Within r2SCAN meta-GGA, interstitial O impurity in the Σ23 (5 -14 3)/(-5 -13 6) asymmetric boundary of bcc Mo, misorientation angle 40.5° (number 36 of 86 candidate sites, most stable first, ranked by a machine-learned force field, solute areal density 0.66 nm⁻²) is found to have a shortest O–Mo interatomic distance of 1.98 Å, an oxygen solute charge by Bader partitioning of -1.24 e and an O solute Voronoi volume of 11.3 Å3.